{"formula": "reaction Si2H6* → 2 SiH3* on Si-terminated PtSi(011) (axes b < a < c) precovered with 17.7 Pt per nm²", "case": "1.58 nm² cell", "xc": "RPBE//rev-vdW-DF2", "remark": "a bond is so stretched that an adsorbate may be little more than its pieces; only an estimate, as no saddle converged; a reactant or product has no intact minimum", "reverse activation energy relative to the separately adsorbed products [eV]": 3.22}